{"formula": "monoclinic CuMgInTe3", "sg": "Cm", "xc": "Meep, on r2SCAN with the gap of HSE06", "wire grid polarizer contrast ratio at 248 nm [dB]": 41.6, "wire grid polarizer transmission (248 nm) [%]": 42}
{"formula": "cubic Cu7Ag", "sg": "Fm-3m", "xc": "Meep, on r2SCAN", "wire grid polarizer contrast ratio at 248 nm [dB]": 21.8, "wire grid polarizer transmission (248 nm) [%]": 45}
{"formula": "Ca2Rh3Bi5", "sg": "Ibam", "xc": "Meep, on r2SCAN", "wire grid polarizer contrast ratio at 248 nm [dB]": 27.1, "wire grid polarizer transmission (248 nm) [%]": 47}
{"formula": "monoclinic Ni2Mn3O8", "sg": "C2/m", "xc": "Meep, on r2SCAN+U with the gap of HSE06", "wire grid polarizer contrast ratio at 248 nm [dB]": 44.5, "wire grid polarizer transmission (248 nm) [%]": 40}
{"formula": "cubic Ni7Zn6Ge2", "sg": "Fd-3m", "xc": "Meep, on r2SCAN", "wire grid polarizer contrast ratio at 248 nm [dB]": 28.7, "wire grid polarizer transmission (248 nm) [%]": 46}
{"formula": "orthorhombic Cu2MgIn2S5", "sg": "C222_1", "xc": "Meep, on r2SCAN with the gap of HSE06", "wire grid polarizer contrast ratio at 248 nm [dB]": 20.6, "wire grid polarizer transmission (248 nm) [%]": 52}
{"formula": "orthorhombic YGeTe4", "sg": "Cmc2_1", "xc": "Meep, on r2SCAN+rVV10", "wire grid polarizer contrast ratio at 248 nm [dB]": 32.4, "wire grid polarizer transmission (248 nm) [%]": 46}
{"formula": "monoclinic CaSnI4", "sg": "C2/m", "xc": "Meep, on r2SCAN with the gap of HSE06", "wire grid polarizer contrast ratio at 248 nm [dB]": 35.1, "wire grid polarizer transmission (248 nm) [%]": 44}
{"formula": "tetragonal Ti2Bi", "sg": "I4/mmm", "xc": "Meep, on r2SCAN", "wire grid polarizer contrast ratio at 248 nm [dB]": 32.0, "wire grid polarizer transmission (248 nm) [%]": 49}
{"formula": "orthorhombic MnPd6Zn5", "sg": "Cmmm", "xc": "Meep, on r2SCAN", "wire grid polarizer contrast ratio at 248 nm [dB]": 23.1, "wire grid polarizer transmission (248 nm) [%]": 44}
{"formula": "rhombohedral Nd2BiSb", "sg": "R-3m", "xc": "Meep, on r2SCAN", "wire grid polarizer contrast ratio at 248 nm [dB]": 29.0, "wire grid polarizer transmission (248 nm) [%]": 47}
{"formula": "orthorhombic Sr3Ir2Sn2", "sg": "Pbcm", "xc": "Meep, on r2SCAN+rVV10", "wire grid polarizer contrast ratio at 248 nm [dB]": 18.9, "wire grid polarizer transmission (248 nm) [%]": 42}
{"formula": "cubic MnPt12In3", "sg": "Im-3m", "xc": "Meep, on r2SCAN", "wire grid polarizer contrast ratio at 248 nm [dB]": 22.5, "wire grid polarizer transmission (248 nm) [%]": 44}
{"formula": "LaNi5Si2", "sg": "Immm", "xc": "Meep, on r2SCAN", "wire grid polarizer contrast ratio at 248 nm [dB]": 26.3, "wire grid polarizer transmission (248 nm) [%]": 44}
{"formula": "orthorhombic HfZnAl2", "sg": "Cmcm", "xc": "Meep, on r2SCAN", "wire grid polarizer contrast ratio at 248 nm [dB]": 28.6, "wire grid polarizer transmission (248 nm) [%]": 55}
{"formula": "orthorhombic CaRuO4", "sg": "Pbcn", "xc": "Meep, on r2SCAN with the gap of HSE06", "wire grid polarizer contrast ratio at 248 nm [dB]": 26.5, "wire grid polarizer transmission (248 nm) [%]": 46}